First-principles data

r2SCAN+SOC run on Sn7Ge2Si7 (space group P2, No. 3), Bi_Sn defect (site 4 of 5), substituted fraction x = 1/14 finished: density of states within about 0.4 eV of the Fermi level = 0.178 states/eV per atom